Computed values

Crystal; System; Functional; Remark; Greatest depth of the He (below the host's highest atom, negative above it) [Å]; Closest approach of the projectile to any W atom [Å]; Greatest recoil energy of any of the slab's W atoms [eV]
clean W(100); one impact of a neutral 15 eV He atom, incident along the normal, on a line that passes 0.53 Å from W at the top and 1.73 Å from W 1.5 Å below the top, slab at 0 K; r2SCAN molecular dynamics; one trajectory, not a mean; -0.94; 1.14; 0.78